r²SCAN gives the (211) surface of La2Rh6B (Fm-3m) a surface energy of 1.7 J m-2.
r²SCAN predicts that Na4HgIn3 (P-4m2, tetragonal) has a volume of 24 Å³/atom.